Relaxed structures from a DFT study of the reaction O-H* + InMe3 → O-InMe2* + CH4 (first ligand exchange) on β-Si3N4(0001) with 6.0 OH and 6.0 NH per nm²

They can include metastable forms, forms that only their symmetry keeps from distorting, and reference structures, such as a clean host or a free molecule. Many lattices were held, and may come from another functional. Learned potentials proposed many of the starting structures, and made any amorphous part.

A slab (3 C, 45 H, 1 In, 60 N, 9 O and 45 Si atoms), relaxed in r2SCAN+rVV10 with the first 60 atoms held:
163
Lattice="13.1581 0 0 -6.5791 11.3953 0 0 0 25" pbc="T T F"
H 10.907 0.976 6
H 6.859 1.361 6
H 1.971 1.461 6
H 4.328 4.775 6
H 0.28 5.159 6
H 8.55 5.26 6
H -2.251 8.573 6
H 6.859 8.958 6
H 1.971 9.058 6
H 4.546 1.866 6.36
H -0.657 2.727 6.36
H 9.269 3.005 6.359
H -2.033 5.664 6.36
H 5.922 6.525 6.36
H 2.689 6.803 6.359
H 4.546 9.463 6.36
H -0.657 10.323 6.36
H -3.89 10.602 6.359
N 8.772 0 7.197
Si 10.487 0.212 7.197
Si 7.731 1.379 7.197
Si 1.52 2.207 7.197
N -0.203 2.392 7.197
N 4.609 2.426 7.197
N 8.752 2.779 7.197
N 2.193 3.798 7.197
Si 3.908 4.011 7.197
Si 1.152 5.177 7.197
Si 8.099 6.006 7.197
N -1.97 6.225 7.197
N 6.376 6.191 7.197
N 2.173 6.577 7.197
N -4.386 7.597 7.197
Si -2.672 7.809 7.197
Si 7.731 8.975 7.197
Si 1.52 9.804 7.197
N -0.203 9.989 7.197
N 4.609 10.023 7.197
N -4.406 10.375 7.197
N 4.386 0 8.649
N 10.985 1.02 8.649
N 1.97 1.372 8.649
N 6.783 1.406 8.649
Si 5.059 1.591 8.649
Si -1.152 2.42 8.649
Si 9.251 3.586 8.649
N -2.193 3.799 8.649
N 4.406 4.818 8.649
N 0.203 5.205 8.649
N 8.549 5.171 8.649
Si -1.52 5.389 8.649
Si 5.427 6.218 8.649
Si 2.672 7.384 8.649
N 4.386 7.597 8.649
N -2.173 8.617 8.649
N 1.97 8.969 8.649
N 6.782 9.003 8.649
Si 5.059 9.188 8.649
Si -1.152 10.017 8.649
Si -3.908 11.183 8.649
N 8.773 -0.001 10.117
Si 10.492 0.198 10.097
Si 7.741 1.39 10.097
Si 1.503 2.21 10.093
N -0.221 2.399 10.097
N 4.613 2.408 10.101
N 8.764 2.791 10.098
N 2.193 3.798 10.124
Si 3.914 3.996 10.099
Si 1.162 5.191 10.098
Si 8.083 6.008 10.096
N -1.963 6.209 10.099
N 6.357 6.196 10.1
N 2.188 6.59 10.101
N -4.386 7.597 10.116
Si -2.665 7.796 10.097
Si 7.74 8.986 10.097
Si 1.505 9.806 10.098
N -0.22 9.994 10.1
N 4.615 10.005 10.1
N -4.391 10.386 10.099
N 10.993 0.998 11.544
N 1.939 1.372 11.544
N 6.801 1.429 11.549
N 0.222 5.226 11.549
N 8.52 5.175 11.545
N -2.164 8.594 11.548
N 1.943 8.973 11.549
N 6.802 9.027 11.549
Si 5.083 1.587 11.565
Si -1.171 2.409 11.557
Si 9.242 3.607 11.56
N 4.414 4.791 11.551
Si -1.499 5.387 11.562
Si 5.413 6.203 11.565
Si 2.666 7.405 11.566
Si 5.08 9.188 11.568
Si -1.159 10.001 11.567
Si -3.908 11.199 11.559
N 4.388 -0.001 11.663
N -2.196 3.803 11.656
N 4.387 7.598 11.666
Si 10.472 0.226 13.013
Si 7.737 1.363 13.015
Si 1.523 2.23 12.992
N -0.173 2.432 12.957
N 4.566 2.444 12.966
N 8.759 2.74 12.966
Si 3.892 4.018 13.02
Si 1.15 5.16 13.02
Si 8.117 6.018 13.011
N -2.008 6.243 12.968
N 6.413 6.217 12.969
N 2.178 6.53 12.969
Si -2.686 7.816 13.013
Si 7.731 8.954 13.015
Si 1.54 9.818 13.017
N -0.163 10.015 12.97
N 4.578 10.053 12.967
N -4.4 10.339 12.981
N 8.776 0.003 13.13
N -4.384 7.599 13.123
N 2.192 3.795 13.156
H 9.53 2.648 13.631
H -0.485 3.135 13.629
H -2.477 5.622 13.631
H 2.941 6.45 13.642
H 6.107 6.929 13.635
H -3.612 10.206 13.622
H 4.158 1.816 13.659
H 4.15 9.434 13.656
H -0.477 10.708 13.653
H 1.876 0.354 14.045
H 5.271 5.2 14.242
O 10.913 1.101 14.319
O 1.999 1.312 14.268
O 6.782 1.313 14.332
H 11.842 1.377 14.29
H 6.062 1.96 14.329
H 8.455 4.247 14.256
O 4.352 4.889 14.319
O 0.166 5.114 14.319
O 8.649 5.197 14.317
H -0.559 5.758 14.252
H 1.86 8.052 14.283
O -2.261 8.685 14.325
O 6.769 8.882 14.329
H -1.343 8.998 14.311
O 2.07 8.998 14.325
H 6.101 9.581 14.378
H -2.217 11.382 15.257
C 4.292 0.246 16.322
H -0.243 0.424 16.489
H -5.756 10.392 16.494
H 5.17 0.843 16.575
H 1.37 3.821 16.596
H 3.141 3.922 16.589
In 2.387 1.269 16.68
H -2.237 10.701 16.877
C -5.93 11.374 16.942
C 2.285 3.406 17.028
H -6.152 11.219 18.002
H 2.274 3.613 18.101

A slab (3 C, 45 H, 1 In, 60 N, 9 O and 45 Si atoms), relaxed in r2SCAN+rVV10 with the first 60 atoms held:
163
Lattice="13.1581 0 0 -6.5791 11.3953 0 0 0 25" pbc="T T F"
H 10.907 0.976 6
H 6.859 1.361 6
H 1.971 1.461 6
H 4.328 4.775 6
H 0.28 5.159 6
H 8.55 5.26 6
H -2.251 8.573 6
H 6.859 8.958 6
H 1.971 9.058 6
H 4.546 1.866 6.36
H -0.657 2.727 6.36
H 9.269 3.005 6.359
H -2.033 5.664 6.36
H 5.922 6.525 6.36
H 2.689 6.803 6.359
H 4.546 9.463 6.36
H -0.657 10.323 6.36
H -3.89 10.602 6.359
N 8.772 0 7.197
Si 10.487 0.212 7.197
Si 7.731 1.379 7.197
Si 1.52 2.207 7.197
N -0.203 2.392 7.197
N 4.609 2.426 7.197
N 8.752 2.779 7.197
N 2.193 3.798 7.197
Si 3.908 4.011 7.197
Si 1.152 5.177 7.197
Si 8.099 6.006 7.197
N -1.97 6.225 7.197
N 6.376 6.191 7.197
N 2.173 6.577 7.197
N -4.386 7.597 7.197
Si -2.672 7.809 7.197
Si 7.731 8.975 7.197
Si 1.52 9.804 7.197
N -0.203 9.989 7.197
N 4.609 10.023 7.197
N -4.406 10.375 7.197
N 4.386 0 8.649
N 10.985 1.02 8.649
N 1.97 1.372 8.649
N 6.783 1.406 8.649
Si 5.059 1.591 8.649
Si -1.152 2.42 8.649
Si 9.251 3.586 8.649
N -2.193 3.799 8.649
N 4.406 4.818 8.649
N 0.203 5.205 8.649
N 8.549 5.171 8.649
Si -1.52 5.389 8.649
Si 5.427 6.218 8.649
Si 2.672 7.384 8.649
N 4.386 7.597 8.649
N -2.173 8.617 8.649
N 1.97 8.969 8.649
N 6.782 9.003 8.649
Si 5.059 9.188 8.649
Si -1.152 10.017 8.649
Si -3.908 11.183 8.649
N 8.773 0 10.123
Si 10.494 0.198 10.099
Si 7.741 1.391 10.097
Si 1.509 2.212 10.102
N -0.218 2.397 10.1
N 4.617 2.414 10.094
N 8.77 2.789 10.098
N 2.193 3.804 10.118
Si 3.913 3.998 10.095
Si 1.16 5.191 10.095
Si 8.085 6.006 10.098
N -1.967 6.207 10.097
N 6.358 6.188 10.099
N 2.184 6.592 10.099
N -4.384 7.593 10.118
Si -2.665 7.797 10.101
Si 7.739 8.981 10.095
Si 1.501 9.807 10.098
N -0.224 9.995 10.101
N 4.613 10.004 10.099
N -4.398 10.385 10.098
N 6.801 1.434 11.549
N 4.416 4.792 11.549
N 0.217 5.23 11.545
N 8.52 5.168 11.549
N 6.79 8.975 11.536
N 4.381 0.005 11.646
N 11.002 0.991 11.553
N 1.959 1.393 11.55
Si 5.077 1.584 11.552
Si -1.155 2.402 11.567
Si 9.251 3.602 11.561
Si -1.506 5.389 11.561
Si 5.415 6.202 11.562
Si 2.662 7.407 11.56
N -2.166 8.593 11.554
N 1.939 8.976 11.551
Si 5.08 9.174 11.556
Si -1.176 10.007 11.565
Si -3.926 11.204 11.563
N -2.186 3.796 11.663
N 4.381 7.591 11.659
N -4.453 10.329 12.92
Si 10.477 0.214 13.017
Si 7.734 1.362 13.015
Si 1.552 2.188 13.045
N -0.161 2.414 12.984
N 4.565 2.436 12.966
N 8.772 2.729 12.968
Si 3.884 4.014 13.005
Si 1.152 5.162 13.004
Si 8.113 6.009 13.017
N -2.023 6.246 12.964
N 6.404 6.2 12.976
N 2.178 6.537 12.968
Si -2.698 7.835 13.03
Si 7.728 8.954 13.006
Si 1.53 9.819 13.017
N -0.171 10.028 12.967
N 4.563 10.028 12.964
N 2.187 3.805 13.143
N 8.763 7.589 13.147
N 8.776 0.002 13.157
H 4.035 1.799 13.569
H 9.551 2.625 13.62
H -0.454 3.163 13.615
H -2.498 5.624 13.62
H 2.954 6.438 13.624
H 6.109 6.931 13.626
H 4.087 9.404 13.617
H -0.487 10.731 13.636
H -4.173 10.773 13.79
H 5.971 1.947 14.142
H 11.877 1.421 14.154
H 8.458 4.214 14.214
H 5.263 5.178 14.244
H -0.585 5.768 14.183
H 1.865 8.028 14.221
H 6.011 9.559 14.204
O 10.974 1.077 14.314
O 2.12 1.357 14.294
O 6.733 1.355 14.306
O 4.347 4.856 14.333
O 0.158 5.145 14.304
O 8.632 5.167 14.318
O 6.742 8.923 14.312
H -1.295 8.974 14.252
O 2.05 8.979 14.318
O -2.203 8.646 14.352
H -5.601 10.99 16.01
H -2.448 11.242 16.154
In 2.379 1.859 16.31
H 5.044 1.34 16.452
H 0.957 4.144 16.466
H -0.133 2.753 16.557
C 4.161 0.768 16.742
H 12.642 0.054 16.867
C 0.812 3.164 16.919
C -6.142 10.929 16.958
H 6.85 9.872 17.164
H 4.237 0.519 17.801
H -5.569 11.355 17.787
H 0.774 3.255 18.005

A slab (3 C, 45 H, 1 In, 60 N, 9 O and 45 Si atoms), relaxed in r2SCAN+rVV10 with the first 60 atoms held:
163
Lattice="13.1581 0 0 -6.5791 11.3953 0 0 0 25" pbc="T T F"
H 10.907 0.976 6
H 6.859 1.361 6
H 1.971 1.461 6
H 4.328 4.775 6
H 0.28 5.159 6
H 8.55 5.26 6
H -2.251 8.573 6
H 6.859 8.958 6
H 1.971 9.058 6
H 4.546 1.866 6.36
H -0.657 2.727 6.36
H 9.269 3.005 6.359
H -2.033 5.664 6.36
H 5.922 6.525 6.36
H 2.689 6.803 6.359
H 4.546 9.463 6.36
H -0.657 10.323 6.36
H -3.89 10.602 6.359
N 8.772 0 7.197
Si 10.487 0.212 7.197
Si 7.731 1.379 7.197
Si 1.52 2.207 7.197
N -0.203 2.392 7.197
N 4.609 2.426 7.197
N 8.752 2.779 7.197
N 2.193 3.798 7.197
Si 3.908 4.011 7.197
Si 1.152 5.177 7.197
Si 8.099 6.006 7.197
N -1.97 6.225 7.197
N 6.376 6.191 7.197
N 2.173 6.577 7.197
N -4.386 7.597 7.197
Si -2.672 7.809 7.197
Si 7.731 8.975 7.197
Si 1.52 9.804 7.197
N -0.203 9.989 7.197
N 4.609 10.023 7.197
N -4.406 10.375 7.197
N 4.386 0 8.649
N 10.985 1.02 8.649
N 1.97 1.372 8.649
N 6.783 1.406 8.649
Si 5.059 1.591 8.649
Si -1.152 2.42 8.649
Si 9.251 3.586 8.649
N -2.193 3.799 8.649
N 4.406 4.818 8.649
N 0.203 5.205 8.649
N 8.549 5.171 8.649
Si -1.52 5.389 8.649
Si 5.427 6.218 8.649
Si 2.672 7.384 8.649
N 4.386 7.597 8.649
N -2.173 8.617 8.649
N 1.97 8.969 8.649
N 6.782 9.003 8.649
Si 5.059 9.188 8.649
Si -1.152 10.017 8.649
Si -3.908 11.183 8.649
N 8.772 0 10.116
Si 10.493 0.198 10.097
Si 7.74 1.391 10.097
Si 1.505 2.21 10.098
N -0.221 2.395 10.1
N 4.613 2.409 10.099
N 8.764 2.792 10.1
N 2.193 3.799 10.114
Si 3.913 3.997 10.097
Si 1.161 5.189 10.097
Si 8.084 6.007 10.098
N -1.966 6.206 10.1
N 6.359 6.196 10.098
N 2.186 6.589 10.099
N -4.384 7.597 10.122
Si -2.664 7.794 10.094
Si 7.74 8.988 10.097
Si 1.505 9.807 10.097
N -0.221 9.998 10.099
N 4.614 10.005 10.099
N -4.393 10.389 10.101
N 10.994 0.994 11.547
N 1.944 1.378 11.55
N 6.797 1.425 11.547
N 4.417 4.794 11.545
N 0.218 5.224 11.547
N 8.523 5.175 11.549
N -2.159 8.593 11.544
N 1.938 8.971 11.547
N 6.799 9.017 11.545
Si 5.076 1.59 11.564
Si -1.164 2.401 11.565
Si 9.245 3.604 11.564
Si -1.501 5.382 11.563
Si 5.414 6.204 11.562
Si 2.663 7.402 11.564
Si 5.078 9.184 11.563
Si -1.166 10.009 11.559
Si -3.921 11.202 11.568
N 4.382 0.002 11.665
N -2.192 3.795 11.661
N 4.384 7.597 11.662
Si 10.466 0.222 13.014
Si 7.73 1.36 13.013
Si 1.537 2.217 13.016
N -0.167 2.408 12.973
N 4.567 2.448 12.968
N 8.757 2.732 12.967
Si 3.888 4.023 13.012
Si 1.149 5.156 13.014
Si 8.114 6.011 13.019
N -2.015 6.241 12.963
N 6.414 6.219 12.964
N 2.171 6.532 12.968
Si -2.693 7.81 12.996
Si 7.725 8.952 13.016
Si 1.54 9.812 13.015
N -0.172 10.015 12.978
N 4.567 10.044 12.966
N -4.419 10.329 12.965
N 8.767 -0.001 13.132
N 2.192 3.8 13.124
N -4.383 7.596 13.161
H 4.108 1.828 13.638
H 9.524 2.642 13.636
H -0.475 3.115 13.642
H 2.94 6.441 13.635
H 6.106 6.928 13.633
H 4.104 9.422 13.632
H -0.45 10.759 13.625
H -2.45 5.624 13.651
H -3.695 10.311 13.683
H -1.251 9.065 14.062
O 10.908 1.093 14.32
O 6.746 1.314 14.313
O 2.083 1.431 14.338
H 11.83 1.392 14.274
H 6.023 1.961 14.253
H 8.438 4.227 14.254
O 4.335 4.896 14.316
O 0.181 5.093 14.326
H 5.257 5.197 14.263
O 8.629 5.177 14.321
H -0.524 5.758 14.33
H 1.877 8.036 14.259
O -2.148 8.703 14.267
O 6.728 8.886 14.306
O 2.087 8.983 14.307
H 6.012 9.541 14.252
H 1.806 0.509 14.426
H -4.875 9.646 16.101
H -3.19 6.182 16.232
H -0.41 10.737 16.292
H 0.429 9.177 16.398
H -3.794 11.05 16.371
H -1.438 6.148 16.573
In -2.311 8.757 16.704
C -4.068 10.048 16.718
C -0.385 9.775 16.815
C -2.397 6.59 16.863
H -4.459 10.159 17.733
H -2.599 6.275 17.89
H -0.131 9.987 17.857

A slab (3 C, 45 H, 1 In, 60 N, 9 O and 45 Si atoms), relaxed in r2SCAN+rVV10 with the first 60 atoms held:
163
Lattice="13.1581 0 0 -6.5791 11.3953 0 0 0 25" pbc="T T F"
H 10.907 0.976 6
H 6.859 1.361 6
H 1.971 1.461 6
H 4.328 4.775 6
H 0.28 5.159 6
H 8.55 5.26 6
H -2.251 8.573 6
H 6.859 8.958 6
H 1.971 9.058 6
H 4.546 1.866 6.36
H -0.657 2.727 6.36
H 9.269 3.005 6.359
H -2.033 5.664 6.36
H 5.922 6.525 6.36
H 2.689 6.803 6.359
H 4.546 9.463 6.36
H -0.657 10.323 6.36
H -3.89 10.602 6.359
N 8.772 0 7.197
Si 10.487 0.212 7.197
Si 7.731 1.379 7.197
Si 1.52 2.207 7.197
N -0.203 2.392 7.197
N 4.609 2.426 7.197
N 8.752 2.779 7.197
N 2.193 3.798 7.197
Si 3.908 4.011 7.197
Si 1.152 5.177 7.197
Si 8.099 6.006 7.197
N -1.97 6.225 7.197
N 6.376 6.191 7.197
N 2.173 6.577 7.197
N -4.386 7.597 7.197
Si -2.672 7.809 7.197
Si 7.731 8.975 7.197
Si 1.52 9.804 7.197
N -0.203 9.989 7.197
N 4.609 10.023 7.197
N -4.406 10.375 7.197
N 4.386 0 8.649
N 10.985 1.02 8.649
N 1.97 1.372 8.649
N 6.783 1.406 8.649
Si 5.059 1.591 8.649
Si -1.152 2.42 8.649
Si 9.251 3.586 8.649
N -2.193 3.799 8.649
N 4.406 4.818 8.649
N 0.203 5.205 8.649
N 8.549 5.171 8.649
Si -1.52 5.389 8.649
Si 5.427 6.218 8.649
Si 2.672 7.384 8.649
N 4.386 7.597 8.649
N -2.173 8.617 8.649
N 1.97 8.969 8.649
N 6.782 9.003 8.649
Si 5.059 9.188 8.649
Si -1.152 10.017 8.649
Si -3.908 11.183 8.649
N 8.772 -0.001 10.115
Si 10.492 0.197 10.097
Si 7.741 1.39 10.097
Si 1.503 2.21 10.093
N -0.221 2.398 10.097
N 4.613 2.407 10.101
N 8.764 2.791 10.098
N 2.193 3.797 10.122
Si 3.914 3.996 10.099
Si 1.162 5.191 10.098
Si 8.083 6.008 10.096
N -1.963 6.209 10.099
N 6.357 6.195 10.1
N 2.188 6.59 10.1
N -4.386 7.597 10.114
Si -2.665 7.796 10.098
Si 7.74 8.986 10.097
Si 1.505 9.806 10.098
N -0.221 9.994 10.1
N 4.615 10.005 10.1
N -4.391 10.387 10.1
N 10.994 0.997 11.544
N 1.939 1.372 11.544
N 6.801 1.428 11.548
N 0.222 5.226 11.55
N 8.52 5.175 11.545
N -2.164 8.595 11.548
N 1.944 8.973 11.549
N 6.801 9.028 11.549
Si 5.083 1.587 11.565
Si -1.172 2.409 11.556
Si 9.242 3.607 11.56
N 4.414 4.791 11.551
Si -1.498 5.387 11.562
Si 5.413 6.203 11.565
Si 2.665 7.404 11.566
Si 5.08 9.187 11.567
Si -1.159 10.001 11.568
Si -3.908 11.199 11.559
N 4.388 0 11.663
N -2.196 3.803 11.654
N 4.387 7.598 11.665
Si 10.472 0.225 13.013
Si 7.736 1.362 13.014
Si 1.522 2.23 12.992
N -0.173 2.433 12.957
N 4.567 2.444 12.967
N 8.758 2.739 12.965
Si 3.893 4.018 13.02
Si 1.15 5.159 13.02
Si 8.117 6.017 13.011
N -2.006 6.244 12.968
N 6.413 6.215 12.969
N 2.177 6.53 12.969
Si -2.686 7.817 13.013
Si 7.73 8.954 13.015
Si 1.54 9.817 13.017
N -0.163 10.013 12.971
N 4.578 10.051 12.967
N -4.401 10.339 12.981
N 8.776 0.003 13.128
N -4.384 7.598 13.123
N 2.192 3.795 13.157
H 9.527 2.648 13.631
H -0.486 3.135 13.629
H -2.473 5.624 13.633
H 2.94 6.45 13.643
H 6.107 6.927 13.635
H -3.614 10.208 13.624
H 4.16 1.816 13.66
H 4.141 9.433 13.652
H -0.478 10.703 13.656
H 1.872 0.354 14.047
H 5.272 5.198 14.246
O 10.911 1.1 14.32
O 1.994 1.312 14.27
O 6.783 1.311 14.333
H 11.841 1.375 14.296
H 6.064 1.958 14.332
H 8.455 4.246 14.257
O 4.353 4.89 14.319
O 0.167 5.113 14.321
O 8.651 5.196 14.316
H -0.556 5.76 14.259
H 1.862 8.052 14.285
O -2.264 8.684 14.326
O 6.765 8.888 14.327
H -1.347 8.997 14.318
O 2.075 8.998 14.323
H 6.083 9.575 14.351
H 4.364 0.011 15.242
C 4.285 0.243 16.313
H 3.182 3.935 16.522
H -5.791 10.443 16.527
H -0.254 0.49 16.583
H 5.17 0.82 16.59
H 1.411 3.86 16.592
In 2.395 1.293 16.679
H -2.265 10.683 16.843
C 0.648 0.026 16.995
C 2.334 3.437 16.996
H 2.364 3.656 18.067
H -6.11 11.256 18.06

A slab (3 C, 45 H, 1 In, 60 N, 9 O and 45 Si atoms), relaxed in r2SCAN+rVV10 with the first 60 atoms held:
163
Lattice="13.1581 0 0 -6.5791 11.3953 0 0 0 25" pbc="T T F"
H 10.907 0.976 6
H 6.859 1.361 6
H 1.971 1.461 6
H 4.328 4.775 6
H 0.28 5.159 6
H 8.55 5.26 6
H -2.251 8.573 6
H 6.859 8.958 6
H 1.971 9.058 6
H 4.546 1.866 6.36
H -0.657 2.727 6.36
H 9.269 3.005 6.359
H -2.033 5.664 6.36
H 5.922 6.525 6.36
H 2.689 6.803 6.359
H 4.546 9.463 6.36
H -0.657 10.323 6.36
H -3.89 10.602 6.359
N 8.772 0 7.197
Si 10.487 0.212 7.197
Si 7.731 1.379 7.197
Si 1.52 2.207 7.197
N -0.203 2.392 7.197
N 4.609 2.426 7.197
N 8.752 2.779 7.197
N 2.193 3.798 7.197
Si 3.908 4.011 7.197
Si 1.152 5.177 7.197
Si 8.099 6.006 7.197
N -1.97 6.225 7.197
N 6.376 6.191 7.197
N 2.173 6.577 7.197
N -4.386 7.597 7.197
Si -2.672 7.809 7.197
Si 7.731 8.975 7.197
Si 1.52 9.804 7.197
N -0.203 9.989 7.197
N 4.609 10.023 7.197
N -4.406 10.375 7.197
N 4.386 0 8.649
N 10.985 1.02 8.649
N 1.97 1.372 8.649
N 6.783 1.406 8.649
Si 5.059 1.591 8.649
Si -1.152 2.42 8.649
Si 9.251 3.586 8.649
N -2.193 3.799 8.649
N 4.406 4.818 8.649
N 0.203 5.205 8.649
N 8.549 5.171 8.649
Si -1.52 5.389 8.649
Si 5.427 6.218 8.649
Si 2.672 7.384 8.649
N 4.386 7.597 8.649
N -2.173 8.617 8.649
N 1.97 8.969 8.649
N 6.782 9.003 8.649
Si 5.059 9.188 8.649
Si -1.152 10.017 8.649
Si -3.908 11.183 8.649
Si 10.495 0.198 10.097
Si 7.74 1.386 10.1
Si 1.505 2.209 10.1
N -0.222 2.395 10.1
N 4.618 2.414 10.1
N 8.761 2.791 10.102
N 2.19 3.798 10.11
Si 3.909 4.001 10.096
Si 1.16 5.188 10.097
Si 8.082 6.007 10.099
N -1.968 6.205 10.099
N 6.358 6.195 10.099
N 2.182 6.591 10.098
N -4.385 7.596 10.122
Si -2.666 7.792 10.092
Si 7.742 8.99 10.097
Si 1.508 9.806 10.095
N -0.217 9.995 10.094
N 4.617 10.006 10.1
N -4.391 10.39 10.102
N 2.196 11.393 10.118
N 10.996 0.994 11.548
N 4.385 4.819 11.536
N 0.216 5.228 11.546
N -2.159 8.593 11.54
N 1.942 8.97 11.545
N 6.802 9.02 11.546
Si -1.168 10.011 11.546
N 1.947 1.381 11.551
N 6.801 1.402 11.555
Si 5.078 1.599 11.569
Si -1.158 2.403 11.567
Si 9.242 3.604 11.566
N 8.524 5.175 11.551
Si -1.502 5.382 11.562
Si 5.41 6.203 11.561
Si 2.666 7.398 11.562
Si 5.082 9.183 11.562
Si -3.914 11.208 11.569
N 4.388 0.004 11.656
N 10.964 3.794 11.665
N 4.385 7.6 11.662
N 4.596 2.493 12.93
Si 10.475 0.221 13.012
Si 7.731 1.355 13.011
Si 1.554 2.218 13.027
N -0.158 2.41 12.969
N 8.752 2.73 12.973
Si 3.888 4.029 13.009
Si 1.146 5.158 13.015
Si 8.113 6.013 13.019
N -2.017 6.245 12.962
N 6.414 6.215 12.96
N 2.167 6.54 12.973
Si -2.695 7.813 12.99
Si 7.727 8.956 13.015
Si 1.541 9.807 13.007
N -0.172 10.01 12.966
N 4.573 10.042 12.968
N -4.414 10.331 12.963
N 2.19 3.808 13.125
N 2.197 11.388 13.141
N -4.383 7.598 13.162
H 9.528 2.639 13.631
H -0.465 3.119 13.638
H -2.458 5.626 13.644
H 2.942 6.433 13.631
H 6.094 6.907 13.639
H 4.11 9.42 13.632
H -0.467 10.764 13.591
H -3.692 10.323 13.681
H 4.645 1.978 13.802
H -1.25 9.079 14.023
H 1.876 8.026 14.237
H 6.016 9.55 14.248
O 10.916 1.094 14.32
O 6.704 1.319 14.293
H 11.835 1.406 14.258
H 8.429 4.237 14.259
O 4.321 4.903 14.32
O 0.176 5.1 14.327
H 5.257 5.155 14.301
O 8.636 5.185 14.325
H -0.53 5.765 14.326
O -2.144 8.715 14.256
O 6.732 8.895 14.308
O 2.059 8.98 14.314
H 1.77 0.496 14.398
O 2.044 1.421 14.359
H 7.02 0.88 15.094
H 0.221 10.01 15.93
H -4.968 9.424 16.238
H -1.005 11.305 16.192
H -2.693 6.255 16.32
H -4.107 10.971 16.477
H -0.954 6.503 16.638
C -0.597 10.361 16.567
In -2.268 8.933 16.664
C -4.194 9.933 16.814
C -1.965 6.8 16.93
H -0.178 10.551 17.559
H -4.523 9.959 17.857
H -2.114 6.494 17.968

A slab (3 C, 45 H, 1 In, 60 N, 9 O and 45 Si atoms), relaxed in r2SCAN+rVV10 with the first 60 atoms held:
163
Lattice="13.1581 0 0 -6.5791 11.3953 0 0 0 25" pbc="T T F"
H 10.907 0.976 6
H 6.859 1.361 6
H 1.971 1.461 6
H 4.328 4.775 6
H 0.28 5.159 6
H 8.55 5.26 6
H -2.251 8.573 6
H 6.859 8.958 6
H 1.971 9.058 6
H 4.546 1.866 6.36
H -0.657 2.727 6.36
H 9.268 3.005 6.359
H -2.033 5.664 6.36
H 5.922 6.525 6.36
H 2.69 6.803 6.359
H 4.546 9.463 6.36
H -0.657 10.323 6.36
H -3.89 10.602 6.359
N 8.772 0 7.197
Si 10.487 0.212 7.197
Si 7.731 1.378 7.197
Si 1.52 2.207 7.197
N -0.203 2.392 7.197
N 4.609 2.426 7.197
N 8.752 2.779 7.197
N 2.193 3.798 7.197
Si 3.908 4.011 7.197
Si 1.152 5.177 7.197
Si 8.099 6.006 7.197
N -1.97 6.225 7.197
N 6.376 6.19 7.197
N 2.173 6.577 7.197
N -4.386 7.597 7.197
Si -2.672 7.809 7.197
Si 7.731 8.975 7.197
Si 1.52 9.804 7.197
N -0.203 9.989 7.197
N 4.609 10.023 7.197
N -4.406 10.375 7.197
N 4.386 0 8.649
N 10.985 1.02 8.649
N 1.97 1.372 8.649
N 6.782 1.406 8.649
Si 5.059 1.591 8.649
Si -1.152 2.42 8.649
Si 9.251 3.586 8.649
N -2.193 3.798 8.649
N 4.406 4.818 8.649
N 0.203 5.205 8.649
N 8.549 5.171 8.649
Si -1.52 5.39 8.649
Si 5.427 6.218 8.649
Si 2.672 7.384 8.649
N 4.386 7.597 8.649
N -2.173 8.617 8.649
N 1.97 8.969 8.649
N 6.782 9.003 8.649
Si 5.059 9.188 8.649
Si -1.152 10.017 8.649
Si -3.908 11.183 8.649
Si 10.486 0.203 10.099
Si 7.739 1.39 10.096
Si 1.51 2.211 10.097
N -0.218 2.389 10.099
N 4.619 2.411 10.1
N 8.762 2.791 10.098
N 2.193 3.801 10.112
Si 3.912 3.997 10.098
Si 1.159 5.188 10.1
Si 8.084 6.007 10.099
N -1.967 6.204 10.101
N 6.358 6.197 10.1
N 2.188 6.587 10.097
N -4.387 7.598 10.127
Si -2.664 7.792 10.099
Si 7.742 8.99 10.094
Si 1.503 9.803 10.097
N -0.222 9.989 10.101
N 4.611 10.009 10.101
N -4.391 10.388 10.099
N 2.189 11.393 10.116
N 1.982 1.388 11.537
N 6.801 1.425 11.547
N 4.417 4.793 11.549
N 0.218 5.225 11.549
N 1.945 8.966 11.545
N 6.797 9.033 11.546
N 10.976 1 11.556
Si 5.081 1.59 11.564
Si -1.156 2.399 11.567
Si 9.246 3.603 11.561
N 8.523 5.176 11.551
Si -1.501 5.375 11.565
Si 5.415 6.2 11.565
Si 2.663 7.392 11.563
N -2.165 8.587 11.551
Si 5.074 9.18 11.556
Si -1.166 9.997 11.564
Si -3.903 11.209 11.557
N 4.395 0 11.66
N 10.963 3.79 11.655
N 4.385 7.596 11.663
N -0.138 2.379 12.924
Si 10.467 0.223 13.011
Si 7.733 1.35 13.01
Si 1.543 2.214 13.009
N 4.585 2.448 12.976
N 8.756 2.728 12.966
Si 3.894 4.02 13.017
Si 1.143 5.14 13.024
Si 8.114 6.015 13.019
N -2.022 6.235 12.963
N 6.417 6.215 12.96
N 2.177 6.52 12.964
Si -2.685 7.813 13.02
Si 7.748 8.965 12.993
Si 1.529 9.801 13.008
N -0.172 10.005 12.972
N 4.57 10.032 12.987
N -4.385 10.33 12.957
N 2.201 3.794 13.126
N 2.189 11.378 13.126
N 8.768 7.602 13.171
H 4.107 1.828 13.634
H 9.524 2.652 13.635
H -2.46 5.611 13.643
H 2.946 6.425 13.629
H 4.031 9.406 13.594
H -3.627 10.258 13.636
H -0.47 10.725 13.633
H 6.064 6.846 13.678
H -0.609 2.601 13.794
H 5.924 9.598 14.014
H 6.026 1.939 14.245
H 8.439 4.232 14.244
H 1.889 8.022 14.236
H -1.299 8.988 14.242
H 1.839 0.462 14.303
O 10.938 1.14 14.284
O 6.759 1.304 14.319
O 2.075 1.402 14.324
O 4.301 4.883 14.34
O 0.194 5.139 14.344
O 8.635 5.182 14.323
H -0.53 5.781 14.283
O -2.216 8.674 14.323
O 2.074 8.975 14.309
O 6.701 9.026 14.264
H 5.234 5.118 14.433
H 10.924 0.708 15.152
H 4.33 10.206 16.039
H 6.764 6.207 16.052
H 5.055 6.739 16.131
H 12.223 0.002 16.398
H -3.713 8.926 16.412
C 6.038 6.812 16.606
In 6.701 8.882 16.66
C 5.165 10.46 16.704
H -4.298 10.579 16.707
C -4.415 9.529 16.992
H 5.949 6.381 17.605
H 4.75 10.608 17.704
H -4.143 9.443 18.047
